When Ag_4 cluster on β-Si<sub>3</sub>N<sub>4</sub>(10-10) with 4.5 NH<sub>2</sub> and 4.5 NH groups per nm² (lowest-energy structure found, unreacted with the surface) is calculated with rev-vdW-DF2 (remark: the same calculation in r2SCAN+rVV10 missed its lab check), the binding energy per atom against isolated adatoms (positive if bound) is 1.25 eV, the energy per atom relative to the bulk metal is 0.98 eV, the binding energy per atom against free atoms (positive if bound) is 1.79 eV and the energy to split into adsorbed clusters of 2 and 2 atoms is 0.63 eV.
We ran PBE0-D3(BJ)//ωB97X-D3(BJ) on the reactant complex of the gas-phase oxidative addition Cu(acac) + NH3 → CuH(acac)(NH2) (singlet; acac: acetylacetonate) (remark: not checked against measurements) and found that its enthalpy at 298 K relative to the separated reactants is -111.1 kJ/mol.
We ran r²SCAN on r²SCAN+rVV10 geometries on a C atom (in C6H14NSi; bonded to 3 H and C; one of 4 alike) of reacted SiH3(NiPr2) (split into C6H14NSi (on Pd) and 3 × H (on Pd)) on bare Pd(111) (coverage 0.95 per nm²) (remark: other products may be lower; the hole is probably overscreened in this small cell) and found that its Bader charge of C (with the core hole, counting its charge) is -1.10 e and its adsorbate's gain of Bader electrons with the core hole (which overstates the charge transfer) is 0.45.
We ran r²SCAN+rVV10 with HSE06 band edges on the point defect Sn<sub>S</sub> in ordered GeSe<sub>0.75</sub>S<sub>0.25</sub> [#2] (ordered alloy) (remark: a charge may not be stable) and found that its transition level above valence band (+4/+2) is 0.13 eV, its transition level below conduction band (+4/+2) is 1.32 eV, its transition level above valence band (+2/0) is 0.29 eV and its transition level below conduction band (+2/0) is 1.17 eV.
When the reaction Rh(MeCp)(chd)* → Rh(cyclo[C(CH2)CHCHCHCH])(chd)* + H* on Rh(211) precovered with 7.3 CO per nm² (1.78 nm² cell, chd: 1,3-cyclohexadiene) is calculated with harmonic transition-state theory on r²SCAN+rVV10//rev-vdW-DF2 (remark: the same calculation in rev-vdW-DF2 missed its lab check on clean surfaces' barriers; the barrier may be too high, as the path starts above the reactants' lowest state; the slab's lower magnetic state isn't used; may be too fast, as any rise to the separated fragments isn't counted), the log10 of the forward rate constant in s⁻¹ (200 °C) is 9.9, the log10 of the forward rate constant in s⁻¹ (300 °C) is 10.3, the log10 of the forward rate constant in s⁻¹ (400 °C) is 10.6 and the log10 of the reaction probability per collision from the gas (300 °C, if the layer doesn't block it) is 0.0.
When the band of the antisymmetric N-C stretch of CH2 bonded to C and N (mixed with the rock of CH3 bonded to C; one mode per cell) at the reacting site before the step O-SiH2(NEt2)* + H2O → O-SiH2(OH)* + HNEt2 (earlier: SiH2(NEt2)2 binds at O-H and loses NEt2 as HNEt2) on amorphous InGaZnO<sub>4</sub> surface with 6.9 OH groups per nm² (1.2 nm² supercell) is calculated with rev-vdW-DF2 (remark: one small patch, and a learned potential made the glass), the mean length of the stretching bonds is 1.478 Å.
When the product complex of the gas-phase ligand exchange Nb((CH3)3CN)(N(CH3)2)3 + SiH(CH3)3 → NbH((CH3)3CN)(N(CH3)2)2 + Si(CH3)3(N(CH3)2) (singlet) is calculated with ωB97X-D3(BJ), the Nb-N distance (bond that the reaction breaks) is 2.40 Å, the Nb-N Mayer bond order (bond that the reaction breaks) is 0.28, the Si-H distance (bond that the reaction breaks) is 2.66 Å, the Si-H Mayer bond order (bond that the reaction breaks) is 0.05, the Nb-H distance (bond that the reaction forms) is 1.83 Å and the Nb-H Mayer bond order (bond that the reaction forms) is 0.89.
When CO* decomposition to C* and O* over fluorine-covered Mo(110) (10.7 F adatoms per nm²) (1.12 nm² surface supercell) is calculated with harmonic transition-state theory on r²SCAN+rVV10//rev-vdW-DF2 (remark: the same calculation in rev-vdW-DF2 missed its lab check on clean surfaces' barriers; the layer rearranges into a higher form than its reference, and a lower one may exist; the layer has a lower arrangement that the search missed), the log10 of the forward rate constant in s⁻¹ (200 °C) is 0.8, the log10 of the forward rate constant in s⁻¹ (300 °C) is 2.7 and the log10 of the forward rate constant in s⁻¹ (400 °C) is 4.0.
We ran DFT-HSE06 on the Sn<sub>Hf</sub>-W<sub>Hf</sub> complex in baddeleyite-type HfO<sub>2</sub> (charge -1, spin 1/2, about C1 symmetry, nucleus: Hf with 7 O at 2.05 to 2.24 Å, 3.4 Å from the atom with the most spin) (remark: this charge is never the stable one; may be spin-contaminated) and found that its net spin on the atom (in its Voronoi cell) is 0.004 electrons and its net d spin on the atom (in its PAW sphere) is 0.003 electrons.
When O-vacancy defect near the interface of an amorphous ZrO<sub>2</sub> film on amorphous Al<sub>2</sub>O<sub>3</sub> (with the Fermi level at the a-ZrO<sub>2</sub> VBM and O<sub>2</sub> molecules as reference state, 0.0 Å into a-Al<sub>2</sub>O<sub>3</sub> from interface 1, bonds to 2 aluminum and 1 zirconium) is calculated with DFT-HSE06 (remark: one site in one model; not converged with the cell's size; an unsure charge correction; not checked against measurements), the formation energy (charge +1) is 1.33 eV.
When an intermediate in the gas-phase ligand-exchange reaction WH<sub>2</sub>Cl<sub>4</sub> + BH<sub>3</sub> → WH<sub>3</sub>Cl<sub>3</sub> + BH<sub>2</sub>Cl (singlet state, after bond formation but before bond cleavage) is calculated with PBE0-D3(BJ)//ωB97X-D3(BJ) (remark: not checked against measurements), the enthalpy at 298 K relative to the separated reactants is -130.9 kJ/mol.
We ran ωB97M-V/C-PCM//B3LYP-D4 on the aqueous oxidation of the Si-H bond of Si-H at a corner of a ten-atom cage cut from silicon and capped with H, as on a (111) face (a cluster model of silicon) by H2SO5 (extra explicit H2O: 3, etchant: 1 M and preassociated, oxidation: single-step) (remark: this method missed its lab check) and found that its Gibbs energy of the reactant complex relative to the separated reactants (25 °C) is 32.4 kJ/mol and its Gibbs energy of the product complex relative to the separated reactants (25 °C) is -392.0 kJ/mol.
When the Mn<sub>Ga</sub>-O<sub>N</sub> complex in gallium nitride GaN (charge 0, spin 5/2, about Cs symmetry, nucleus: Ga with 4 N at 1.92 to 1.96 Å, 3.17 Å from the atom with the most spin, mean of 2 alike) is calculated with DD-PBE0 on HSE06 geometries, the quadrupole coupling eQVzz/h of ⁶⁹Ga is -9.16 MHz and the net spin on the atom (in its Voronoi cell) is 0.008 electrons.
When a Ga atom (bonded to 4 O; to 5 O without the defect; 3.56 Å from the defect) at an O vacancy holding one H (charge -1; as H on metal; the missing O was bonded to 2 In and 2 Zn; nearest metals In at 1.6 Å, In at 2.0 Å, Zn at 2.1 Å, Zn at 3.2 Å and Zn at 3.5 Å) in amorphous In-Ga-Zn-O (In:Ga:Zn = 5:1:3) is calculated with DFT-r2SCAN (remark: not checked against measurements; a learned potential made the glass; metals trap two of the electrons, and in HSE06 such forms are almost never as stable as charge +1; without the cell's charged background, about 0.2 eV higher per unit of positive charge; with the core hole its sign may differ), the initial-state Ga 1s binding-energy shift (relative to its element's mean in the defect-free film) is -0.19 eV and the initial-state Ga 1s binding-energy shift (relative to the same atom without the defect) is 0.07 eV.
We ran rev-vdW-DF2 on the bond-breaking step that turns adsorbed Al(C<sub>2</sub>H<sub>5</sub>)<sub>2</sub>F into adsorbed Al(C<sub>2</sub>H<sub>5</sub>)<sub>2</sub> plus fluorine adatom on Al/Ru-terminated RuAl(110) and found that its Al-F distance in the transition state (breaking bond) is 2.88 Å, its magnitude of the transition state's imaginary frequency (rigid slab) is 56 cm-1, its net Bader charge on the adsorbate in the transition state is -0.07 e and its zero-point correction to the forward barrier is -0.02 eV.
When the reaction N-H* + Ti(OiPr)4 → N-Ti(OiPr)3* + iPrOH (first ligand exchange) on AlN(10-10) passivated with one NH<sub>2</sub> group per top-layer Al and one H atom per top-layer N (0.93 nm² surface cell) is calculated with r²SCAN+rVV10 (remark: this method missed its lab check on barriers), the overall barrier (largest rise from any state to a later one, desorption included) is 1.13 eV.
We ran DFT-HSE06 on the point defect Ru<sub>Al</sub> in ordered In<sub>0.25</sub>Al<sub>0.75</sub>As [#215] (ordered alloy) (remark: less sure for a partly filled d or f shell) and found that its transition level above valence band (+1/0) is 0.69 eV, its transition level below conduction band (+1/0) is 1.46 eV, its transition level above valence band (0/-1) is 1.40 eV and its transition level below conduction band (0/-1) is 0.75 eV.
When a single layer of SnS-type GeTe (lowest form kept from a search in a 2×2 cell, on the polar form's lattice, space group Pmn21) is calculated with r²SCAN+rVV10 (remark: not checked against measurements; the gap closes, so it's sensitive to the k-mesh; only roughly relaxed, and may have returned to the polar or another known form), the energy relative to the polar form is 0.00 meV per 4-atom cell.
We ran binary-encounter-Bethe (BEB) theory on G0W0 levels//ωB97X-D3(BJ) on gaseous AlCl3(C2H4) (name: trichloro(ethylene)aluminium) (remark: not checked against measurements) and found that its electron energy at the peak of the ionization cross section is 68 eV.
When H interstitial in amorphous In-Sn-O (In:Sn = 5:1) (11-site average, 2 In nearest neighbours, Fermi level at the conduction band minimum, against ½H<sub>2</sub>) is calculated with DFT-HSE06 (remark: a learned potential made the glass; not checked against measurements), the formation energy (charge -1, counting only the hydride at -1) is 1.65 eV.
We ran PBE0-D3(BJ)//ωB97X-D3(BJ) on the gas-phase protolysis Al(CH3CH(CH3)O)(CH3)I + HI → Al(CH3CH(CH3)O)I2 + CH4 and found that its reaction enthalpy at 298 K is -133.4 kJ/mol.
We ran HSE06 on r²SCAN geometries on an In atom (bonded to 5 O; 3.59 Å from the defect) at an O vacancy (charge 0; the missing O was bonded to 4 Zn; nearest metals Zn at 1.6 Å, Zn at 1.7 Å, Zn at 1.8 Å, Zn at 2.0 Å and Zn at 3.4 Å) in amorphous In-Zn mixed oxide with a molar In-to-Zn ratio of 1:5 (remark: such values missed their lab check, which had only other elements; a learned potential made the glass) and found that its quadrupole coupling C_Q of ¹¹⁵In is -162 MHz.
When an O atom (bonded to 1 Ga and 2 Zn at 1.86 to 1.95 Å) in amorphous Ga-Zn mixed oxide with a molar Ga-to-Zn ratio of 1:2 (quenched, defect-free, sample ID 4) is calculated with r²SCAN with semicore states (remark: such values missed their lab check; a learned potential made the glass), the quadrupole coupling C_Q of ¹⁷O is 4.32 MHz.
We ran DFT-r2SCAN on an O atom (bonded to 3 In; 3.73 Å from the defect) at interstitial H (charge -1; as a hydroxyl; nearest metals In at 2.5 Å, In at 2.6 Å, In at 2.6 Å, In at 2.8 Å and In at 2.9 Å) in amorphous In-Zn mixed oxide with a molar In-to-Zn ratio of 5:1 (remark: such values missed their lab check; a learned potential made the glass; it may ionize in a larger cell; metals trap two of the electrons, and in HSE06 such forms are almost never as stable as charge +1) and found that its quadrupole coupling C_Q of ¹⁷O is 4.24 MHz and its field-gradient asymmetry η is 0.67.
When H in place of one Si atom 1.5 Å below the Si-terminated IrSi(011) surface (axes b < a < c, H sits at the side of the vacancy, whose formation is included) is calculated with r²SCAN+rVV10 on rescaled rev-vdW-DF2 geometries (remark: the same calculation in rev-vdW-DF2 missed its lab check on pure metals; reference state: a whole plane shifted sideways, so it may depend on the slab's size), the segregation energy (from the like site 4.5 Å deep, negative if this site is favored) is -0.14 eV.
When a single Fe adatom at an A step (with a square microfacet) of Ag(111) is calculated with transition-state theory on PBEsol with r²SCAN+rVV10's prefactor (remark: the same calculation in r2SCAN+rVV10 missed its lab check on barriers; the prefactor is assumed, and may be tenfold off), the rate per path of descending the step by exchange (25 °C) is 6e+08 s⁻¹, the rate per path of descending the step by exchange (100 °C) is 3.1e+09 s⁻¹, the rate per path of descending the step by exchange (250 °C) is 2e+10 s⁻¹ and the rate per path of descending the step by exchange (400 °C) is 5.7e+10 s⁻¹.
When Cu(CH3CH(CH2)CH3) adsorbed on Al/Cu-terminated η2-CuAl(001) (axes b < c < a) is calculated with RPBE//rev-vdW-DF2 (remark: the same calculation in rev-vdW-DF2 missed its lab check), the formation energy (against Cu(s), CH4(g) and H2(g)) is 3.30 eV.
When (CH<sub>3</sub>)<sub>3</sub>CNH<sub>2</sub>* dissociation into CH<sub>3</sub>C(CH<sub>2</sub>)(CH<sub>3</sub>)NH<sub>2</sub>* + H* on the Ru(0001) surface at an acac coverage of 2.5 nm⁻² (1.59 nm² cell, acac: acetylacetonate) is calculated with harmonic transition-state theory on RPBE//rev-vdW-DF2 (remark: any barrier to entering the layer is left out; may be too fast, as any rise to the separated fragments isn't counted), the log10 of the reaction probability per collision from the gas (300 °C, if the layer doesn't block it) is -16.4.
When the aqueous cleavage of the Si-H bond of SiH2(NH2)-H (a cluster model of hydrogen-rich nitride or polysilazane) by F⁻ (3 additional explicit water molecules, 1 M etchant, associative mechanism) is calculated with PBE0-D3(BJ)/SMD//B3LYP-D4 (remark: this method missed its lab check), the Gibbs energy of the reactant complex relative to the separated reactants (25 °C) is 26.4 kJ/mol, the Gibbs energy of the first transition state relative to the separated reactants (Si-F forms, 25 °C) is 46.2 kJ/mol, the Gibbs energy of the first intermediate relative to the separated reactants (adduct, 25 °C) is 37.7 kJ/mol, the Gibbs energy of the second transition state relative to the separated reactants (H transfer, 25 °C) is 44.0 kJ/mol, the Gibbs energy of the second intermediate relative to the separated reactants (adduct, 25 °C) is 26.0 kJ/mol and the Gibbs energy of the third transition state relative to the separated reactants (Si-O forms, 25 °C) is 65.1 kJ/mol.
When the v<sub>Ga</sub>-H<sub>i</sub> complex in beta-Ga<sub>2</sub>O<sub>3</sub> (on Ga bonded to 4 O at 1.84 Å on average, magnetization 2 μB per cell at charge 0 and 1 μB per cell at charge -1, not the lowest-energy form at charge 0) is calculated with DFT-HSE06 (remark: one charge is never the lowest (negative U); the spin is unsure; the host also self-traps holes; such energies were too low in their lab check), the vertical emission energy if radiative (hole capture at charge -1) is 0.06 eV and the vertical photoionization energy (hole release from charge 0) is 2.58 eV.
We ran HSE06-D3(BJ)//r²SCAN+rVV10 on the reaction O-TaCl4* + H2O → O-TaCl3(OH)* + HCl (co-reactant's ligand exchange; following O-H* + TaCl5 → O-TaCl4* + HCl; the grafted Ta is bonded to one O and two OH of the surface) on α-Al<sub>2</sub>O<sub>3</sub>(0001) hydroxylated to 15.3 bridging OH/nm² (1.37 nm² surface cell) (remark: r2SCAN+rVV10 missed its lab check on barriers; a higher saddle may lie on the way; a lower path may exist) and found that its activation barrier (from the adsorbed state) is 1.01 eV and its transition-state energy (relative to the separated reactants) is 0.30 eV.
We ran r²SCAN ΔSCF on r²SCAN+rVV10 geometries on a surface O atom (bonded to 3 In, and to Ti of the adsorbate; 0.5 Å below the adsorbate-free surface's top heavy atom; O-In 2.19 to 2.23 Å, O-adsorbate Ti 2.12 Å) beside reacted TiCl4 (split into Cl3Ti (on In and O) and Cl (on In)) on clean bixbyite In<sub>2</sub>O<sub>3</sub>(111) surface (θ = 0.56 nm⁻²) (remark: its lab check passed, but had no case like this; other products may be lower) and found that its core-level O 1s binding energy (from the vacuum level of the adsorbate-free surface, calibrated to one measured line) is 535.39 eV, its core-level O 1s binding-energy shift (relative to the substrate's own line) is 0.45 eV, its initial-state part of the O 1s shift (relative to the substrate's own line) is 0.44 eV and its final-state (screening) part of the O 1s shift (relative to the substrate's own line) is 0.01 eV.